First-principles data

compound & symmetry & system & method & remark & result \\
\hline
YPtAu2 & I4/mmm & (100) surface, 6.1 Å film & DFT-r2SCAN & - & density of states within about 0.2 eV of the Fermi level 0.553 states/eV per atom \\
MoSi$_2$(001) surface & Pnma & 16.7 Å film & DFT-HSE06 & - & density of states within about 0.2 eV of the Fermi level 0.115 states/eV per atom \\
Ag$_5$Zr & P4/mmm & - & r2SCAN+SOC & - & density of states within about 0.2 eV of the Fermi level 0.476 states/eV per atom \\
Ca2Pd2Cu & Immm & - & WC & - & density of states within about 0.2 eV of the Fermi level 0.342 states/eV per atom \\
ScPtAgZn & F-43m & (110) surface, 6.8 Å film & DFT (LDA) & - & density of states within about 0.2 eV of the Fermi level 0.615 states/eV per atom \\
Zr$_3$Te(110) surface & P4/mmm & 7.8 Å film & DFT-HSE06 & - & density of states within about 0.2 eV of the Fermi level 0.849 states/eV per atom \\
CoMnBaP$_2$ & - & slab model of the (100) surface, about 8 Å thick, with Ti for the outermost Mn & DFT-r2SCAN & - & density of states within about 0.2 eV of the Fermi level 0.346 states/eV per atom; spin polarisation near the Fermi level 6.26 %; largest spin moment on one atom 2.867 μB \\
Zr$_3$C(11$\bar{2}$0) surface & R$\bar{3}$m & 9.7 Å film & r2SCAN+D3(BJ)-ATM & - & density of states within about 0.2 eV of the Fermi level 1.091 states/eV per atom \\
TiNbMo4Ru2 & R-3m & (10-10) surface, 5.1 Å film & DFT-HSE06 & - & density of states within about 0.2 eV of the Fermi level 0.819 states/eV per atom \\
Mg8AuAl2 & Immm & (001) surface, 21.4 Å film & BEEF-vdW & - & density of states within about 0.2 eV of the Fermi level 0.374 states/eV per atom \\
SrAuAs & I41md & - & DFT-PBEsol & - & density of states within about 0.2 eV of the Fermi level 0.293 states/eV per atom \\
Zn$_5$Cu$_6$Ge(001) surface & P2/m & 6.4 Å film & DFT-r2SCAN & doubtful & density of states within about 0.2 eV of the Fermi level 0.310 states/eV per atom \\
PdBaAs(11$\bar{2}$0) surface & P$\bar{6}$m2 & 6.5 Å film & DFT-r2SCAN & - & density of states within about 0.2 eV of the Fermi level 0.994 states/eV per atom \\
Cu$_3$YMg$_3$(0001) surface & P6$_3$/m & 4.4 Å film & SOGGA & - & density of states within about 0.2 eV of the Fermi level 0.707 states/eV per atom \\
Mg2Y3Au3Zn & Amm2 & (010) surface, 6.5 Å film & r2SCAN+SOC & - & density of states within about 0.2 eV of the Fermi level 0.860 states/eV per atom \\
BiRu$_2$Sc(110) surface & Fm$\bar{3}$m & 9.1 Å film & HSE12s+SOC & doubtful & density of states within about 0.2 eV of the Fermi level 0.285 states/eV per atom \\
LaAu & Pnma & - & SCAN+rVV10 & - & density of states within about 0.2 eV of the Fermi level 0.758 states/eV per atom \\
rocksalt CdO(001) surface & - & 11.8 Å film & SOGGA & - & density of states within about 0.2 eV of the Fermi level 0.184 states/eV per atom \\
Y$_2$MgCa(110) surface & P4/mmm & 10.6 Å film & DFT-PBEsol & - & density of states within about 0.2 eV of the Fermi level 1.559 states/eV per atom \\
oP10-CrB$_4$(001) surface & - & 5.7 Å film & DFT-PBEsol & - & density of states within about 0.2 eV of the Fermi level 0.505 states/eV per atom \\
NiRuY$_2$(110) surface & P4/mmm & 9.5 Å film & DFT-PBEsol & doubtful & density of states within about 0.2 eV of the Fermi level 0.820 states/eV per atom \\
SrY2S3 & P-3m1 & (11-20) surface, 7.9 Å film & DFT-r2SCAN & - & density of states within about 0.2 eV of the Fermi level 0.497 states/eV per atom \\
CuMoTi$_2$(110) surface & P4/mmm & 8.9 Å film & vdW-DF2 & - & density of states within about 0.2 eV of the Fermi level 1.042 states/eV per atom \\
YCo2BGe & - & (100) film, about 7 Å thick (on the ordered crystal's own axes), with Pt for the outermost Co & HSE12 & - & density of states within about 0.2 eV of the Fermi level 0.217 states/eV per atom \\